| formula | space group | system | functional | (0/−1) charge transition level above the VBM [eV] | (0/−1) charge transition level below the CBM [eV] |
|---|---|---|---|---|---|
| ScInF4 | C2/c | In vacancy | r2SCAN with HSE06 band edges | 1.15 | 2.52 |